{"formula": "MnRh2WO8", "sg": "Cmmm", "case": "-2.4% biaxial strain in the (100) plane", "xc": "r2SCAN", "density of states within about 0.4 eV of the Fermi level [states/eV per atom]": 0.316, "spin polarisation near the Fermi level [%]": 22.47, "largest spin moment on one atom [μB]": 2.986, "mean in-plane stress, positive in tension [GPa]": -15.32}
{"formula": "Fe2Se3", "sg": "R-3", "case": "no spin", "xc": "PBEsol", "density of states within about 0.4 eV of the Fermi level [states/eV per atom]": 1.175, "energy relative to the ferromagnetic start [meV per Fe atom]": 2.63}
{"formula": "Y2TiHf3Ir6", "sg": "Immm", "xc": "optB88-vdW", "density of states within about 0.4 eV of the Fermi level [states/eV per atom]": 0.692}
{"formula": "Pb11SnCu2Ni6", "sg": "Pm", "xc": "PBEsol", "density of states within about 0.4 eV of the Fermi level [states/eV per atom]": 0.512}
{"formula": "SnMo2TiS8", "sg": "P2/m", "case": "at 4 GPa", "xc": "r2SCAN", "density of states within about 0.4 eV of the Fermi level [states/eV per atom]": 0.306}
{"formula": "Al4Pt3Ni3Co2", "sg": "Pm", "case": "at 15 GPa", "xc": "r2SCAN", "density of states within about 0.4 eV of the Fermi level [states/eV per atom]": 0.583, "spin polarisation near the Fermi level [%]": -29.45, "largest spin moment on one atom [μB]": 1.651}
{"formula": "Ti3NbMn4", "sg": "Fmmm", "xc": "HSE06", "density of states within about 0.4 eV of the Fermi level [states/eV per atom]": 0.866}
{"formula": "In5C3As", "sg": "P63mc", "xc": "HSE06", "density of states within about 0.4 eV of the Fermi level [states/eV per atom]": 0.071}
{"formula": "Hg3CuMg2O6", "sg": "C2/m", "xc": "PBEsol", "density of states within about 0.4 eV of the Fermi level [states/eV per atom]": 0.240, "spin polarisation near the Fermi level [%]": -80.86, "largest spin moment on one atom [μB]": 0.614}
{"formula": "CoGe2", "sg": "Cmce", "xc": "r2SCAN", "density of states within about 0.4 eV of the Fermi level [states/eV per atom]": 0.390, "shear modulus (Hill average) [GPa]": 77.08, "Young's modulus (Hill average) [GPa]": 196.4, "Poisson's ratio (Hill average)": 0.274, "longitudinal speed of sound in a polycrystal [km/s]": 5.564, "transverse speed of sound in a polycrystal [km/s]": 3.103}
{"formula": "CoNi6Si7", "sg": "P4/mmm", "case": "-1.5% biaxial strain in the (100) plane, other dimensions held", "xc": "PBEsol", "density of states within about 0.4 eV of the Fermi level [states/eV per atom]": 0.353, "energy relative to the unstrained cell [meV/atom]": 6.801, "mean in-plane stress, positive in tension [GPa]": -6.742}
{"formula": "Co2PtSc", "sg": "P4/mmm", "case": "spins up-down-up-down", "xc": "HSE06", "remark": "doubtful: the cells may be in different spin or electronic states, so their differences needn't come from the stated change", "density of states within about 0.4 eV of the Fermi level [states/eV per atom]": 0.323, "energy relative to the parallel start [meV per Co atom]": 40.28}
{"formula": "Cu2RuFeO8", "sg": "I-4", "case": "on the lattice of FeRuAg2O8", "xc": "r2SCAN", "density of states within about 0.4 eV of the Fermi level [states/eV per atom]": 0.384, "spin polarisation near the Fermi level [%]": 28.96, "largest spin moment on one atom [μB]": 1.362}
{"formula": "Mn2Ca3N4", "sg": "C2/m", "case": "spins ferromagnetic", "xc": "PBEsol", "density of states within about 0.4 eV of the Fermi level [states/eV per atom]": 0.517, "spin polarisation near the Fermi level [%]": 0.86, "largest spin moment on one atom [μB]": 0.390}
{"formula": "Pd5Ni5Fe2", "sg": "Pmmm", "case": "Pmmm order with 33% unlike pairs", "xc": "BEEF-vdW", "density of states within about 0.4 eV of the Fermi level [states/eV per atom]": 1.019, "spin polarisation near the Fermi level [%]": -55.76, "largest spin moment on one atom [μB]": 3.240}
{"formula": "TaAu6Ni", "sg": "P4/mmm", "xc": "vdW-DF2", "density of states within about 0.4 eV of the Fermi level [states/eV per atom]": 1.298}
{"formula": "ZrNb2Si2C5", "sg": "P3m1", "case": "P3m1 order with 10% unlike pairs", "xc": "PBEsol", "density of states within about 0.4 eV of the Fermi level [states/eV per atom]": 0.323, "energy relative to the P3m1 order with 20% unlike pairs [meV/atom]": 1.845}
{"formula": "V3Se", "sg": "I-42m", "case": "on the lattice of V3S", "xc": "PBEsol", "density of states within about 0.4 eV of the Fermi level [states/eV per atom]": 0.854}
{"formula": "Mo3ZrS8", "sg": "Imm2", "case": "+1% biaxial strain in the (010) plane", "xc": "LDA", "remark": "doubtful: the average over energy may be far from the value at the Fermi level itself, and can even change the other way", "density of states within about 0.4 eV of the Fermi level [states/eV per atom]": 0.318}
{"formula": "Ni2Ta2GeSi", "sg": "Pmc21", "xc": "vdW-DF2", "density of states within about 0.4 eV of the Fermi level [states/eV per atom]": 0.617}
{"formula": "Ni4Hf8As3P", "sg": "Cm", "case": "+1.5% biaxial strain in the (001) plane", "xc": "r2SCAN", "density of states within about 0.4 eV of the Fermi level [states/eV per atom]": 0.615, "energy relative to the unstrained cell [meV/atom]": 7.068, "mean in-plane stress, positive in tension [GPa]": 4.294}
{"formula": "Co4Nb3TaP4", "sg": "Pm", "case": "at 9 GPa", "xc": "optB88-vdW", "density of states within about 0.4 eV of the Fermi level [states/eV per atom]": 0.685}
{"formula": "NiCo2Ir12", "sg": "I4/m", "xc": "LDA", "density of states within about 0.4 eV of the Fermi level [states/eV per atom]": 1.185, "spin polarisation near the Fermi level [%]": -2.38, "largest spin moment on one atom [μB]": 1.070}
{"formula": "Sc4SiPS2", "sg": "F222", "xc": "PBEsol", "density of states within about 0.4 eV of the Fermi level [states/eV per atom]": 0.262}